Relaxed structures from a DFT study of these cases:
- bulk polar (Pca21) Hf0.5Zr0.5O2; ordered alloy, stress-free
- bulk rock-salt TiN; stress-free
- a shorted capacitor of polar (Pca21) Hf0.5Zr0.5O2 (001) between Ti-ended TiN(111) electrodes; 8 cation planes thick, ordered alloy, rock-salt TiN strained to fit the film, abrupt single-domain model

They can include metastable forms, forms that only their symmetry keeps from distorting, and reference structures, such as a clean host or a free molecule. Many lattices were held, and may come from another functional. Learned potentials proposed many of the starting structures, and made any amorphous part.

A periodic stack of film and electrode (1 H, 24 Hf, 30 N, 96 O, 40 Ti and 24 Zr atoms), relaxed in r2SCAN+rVV10 with its third lattice vector free:
215
Lattice="5.2453 0 0 0.0046 15.1053 0 0.9045 -7.5714 29.9467" pbc="T T T"
Hf 5.217 9.918 0.015
Zr 2.593 12.58 0.041
O 0.816 1.497 0.689
O 3.481 5.923 0.663
O 0.849 6.574 0.722
O 3.438 0.824 0.789
O 3.497 10.973 0.778
O 0.86 11.538 0.782
O 4.101 3.488 1.04
O 1.465 3.926 1.049
O 4.126 8.552 1.103
O 1.468 13.955 1.122
O 1.489 8.947 1.215
O 4.142 13.599 1.194
Hf 0.211 2.524 2.407
Zr 2.838 4.901 2.406
Zr 2.849 -0.145 2.502
Hf 0.246 7.584 2.471
Zr 2.853 9.945 2.505
Hf 0.235 12.614 2.488
O 4.601 0.873 3.224
O 1.955 1.557 3.158
O 4.599 5.904 3.167
O 1.974 6.58 3.187
O 4.631 10.928 3.232
O 1.994 11.633 3.22
O 3.89 3.532 3.643
O 1.249 3.908 3.642
O 3.919 8.554 3.703
O 1.274 8.943 3.745
O 3.919 13.582 3.742
O 1.265 13.981 3.727
Hf 5.145 4.876 4.944
Hf 5.126 -0.152 5.01
Zr 2.513 2.523 4.963
Zr 2.523 7.57 5.001
Hf 5.152 9.926 5.015
Zr 2.517 12.614 5.038
O 3.36 0.808 5.668
O 0.738 1.551 5.678
O 3.405 5.87 5.675
O 0.764 6.561 5.714
O 3.385 10.891 5.705
O 0.756 11.609 5.745
O 4.102 3.512 6.2
O 1.455 3.915 6.197
O 4.08 -1.529 6.283
O 1.434 -1.118 6.279
O 4.103 8.546 6.258
O 1.462 8.938 6.27
Hf 5.47 2.535 7.493
Zr 2.852 4.887 7.48
Hf 0.239 7.574 7.516
Zr 2.861 9.93 7.535
Zr 2.859 -0.14 7.554
Hf 0.235 12.645 7.557
O 2.015 1.617 8.103
O 4.621 0.841 8.205
O 1.994 6.598 8.218
O 1.994 11.639 8.216
O 4.606 5.909 8.256
O 4.625 10.929 8.267
O 3.922 3.534 8.729
O 1.283 3.945 8.74
O 3.94 -1.515 8.816
O 1.284 -1.109 8.83
O 3.932 8.554 8.793
O 1.288 8.936 8.803
Zr 2.502 2.529 9.982
Hf 5.138 4.847 10.026
Zr 2.544 7.555 10.041
Zr 2.526 -2.509 10.057
Hf 5.108 -0.15 10.131
Hf 5.157 9.901 10.053
O 0.67 1.676 10.503
O 3.249 0.758 10.637
O 3.414 5.864 10.774
O 0.797 6.52 10.822
O 3.395 10.846 10.758
O 0.795 11.556 10.8
O 4.037 3.476 11.24
O 4.044 -1.662 11.329
O 1.473 -1.171 11.341
O 1.395 3.886 11.309
O 4.138 8.52 11.341
O 1.496 8.897 11.344
H 4.985 0.346 12.069
Hf 5.397 2.387 12.453
Zr 2.812 4.841 12.531
Hf 5.517 -2.494 12.578
Zr 2.921 -0.205 12.597
Hf 5.526 7.561 12.58
Zr 2.899 9.921 12.582
O 1.887 1.479 13.066
O 2.018 11.6 13.343
O 4.598 5.944 13.391
O 1.962 6.496 13.426
O 4.662 10.894 13.364
O 3.923 3.586 13.702
O 1.232 -1.124 13.844
O 1.303 3.741 13.831
O 4.025 -1.585 13.874
O 4.332 1.21 13.901
O 4.001 8.522 13.885
O 1.383 8.913 13.891
Zr 2.653 2.244 14.908
Hf 5.221 4.776 14.988
Zr 2.476 -2.366 15.1
Hf 5.175 9.859 15.11
Zr 2.581 7.543 15.152
Hf 4.858 -0.205 15.256
O 3.862 -3.908 16.045
O 1.042 1.197 16
O 1.22 -3.881 16.076
O 3.957 3.653 16.126
O 1.276 6.114 16.077
O 3.912 6.179 16.145
O 1.03 -1.423 16.35
O 1.332 3.603 16.386
O 1.277 8.682 16.419
O 3.944 8.697 16.406
O 3.785 1.199 16.548
O 3.772 -1.462 16.629
Zr 2.285 -0.026 17.253
Hf 5.162 -2.868 17.426
Hf 5.176 2.554 17.425
Zr 2.614 4.903 17.395
Hf 5.258 7.284 17.361
Zr 2.616 10.005 17.515
O 0.83 -4.467 18.672
O 3.475 -3.226 18.704
O 0.889 1.228 18.725
O 3.469 2.906 18.689
O 0.788 -1.635 18.876
O 3.378 -0.136 18.984
Ti 4.311 -4.671 20.018
Ti 1.756 2.91 19.994
Ti 4.276 4.416 19.961
Ti 1.633 5.977 19.975
Ti 4.236 7.441 20.05
Ti 1.591 9.007 20.044
Ti 1.69 -3.142 20.088
Ti 4.263 -1.643 20.126
Ti 4.258 1.38 20.087
Ti 1.616 -0.127 20.155
N 5.182 2.903 21.122
N 2.534 4.434 21.122
N 5.144 5.94 21.09
N 2.485 7.469 21.097
N 2.537 -4.65 21.187
N 5.163 -3.141 21.191
N 2.517 -1.629 21.238
N 5.124 -0.129 21.229
N 2.529 1.396 21.194
N 5.116 8.949 21.161
Ti 3.403 2.926 22.334
Ti 0.769 4.43 22.29
Ti 3.391 5.929 22.292
Ti 0.775 7.442 22.325
Ti 3.38 8.952 22.344
Ti 0.749 -4.638 22.378
Ti 3.41 -3.142 22.395
Ti 0.788 -1.631 22.418
Ti 3.419 -0.112 22.395
Ti 0.789 1.406 22.366
N 4.285 4.43 23.541
N 4.27 -4.648 23.615
N 1.654 -3.14 23.626
N 4.275 -1.63 23.634
N 1.648 -0.108 23.632
N 4.279 1.401 23.596
N 1.664 2.914 23.566
N 1.643 5.939 23.555
N 4.257 7.449 23.569
N 1.64 8.958 23.588
Ti 5.15 -6.153 24.826
Ti 2.538 1.394 24.844
Ti 5.142 2.906 24.812
Ti 2.533 4.44 24.772
Ti 5.113 5.946 24.781
Ti 2.517 7.441 24.81
Ti 2.528 -4.645 24.854
Ti 5.143 -3.139 24.884
Ti 2.532 -1.616 24.88
Ti 5.15 -0.114 24.884
N 3.376 -6.155 26.028
N 0.803 -4.635 26.048
N 6.015 1.397 26.048
N 3.428 2.927 25.963
N 0.808 4.427 25.953
N 3.383 5.93 25.97
N 5.985 7.45 26.013
N 3.42 -3.148 26.097
N 6.009 -1.609 26.072
N 3.396 -0.109 26.064
Ti 4.303 4.422 27.042
Ti 4.318 -4.696 27.149
Ti 1.675 -3.103 27.143
Ti 1.713 2.914 27.066
Ti 1.652 5.95 27.075
Ti 4.185 7.435 27.136
Ti 1.584 -6.143 27.163
Ti 4.281 -1.625 27.197
Ti 1.672 -0.106 27.211
Ti 4.231 1.432 27.175
O 5.228 2.997 28.245
O 2.599 4.451 28.243
O 5.141 -6.288 28.394
O 2.353 7.368 28.416
O 2.354 1.499 28.519
O 5.014 5.969 28.476
Zr 3.459 -5.102 29.895
Hf 6.084 -2.61 29.91
Zr 3.434 -0.028 29.895
Hf 6.001 7.447 29.857
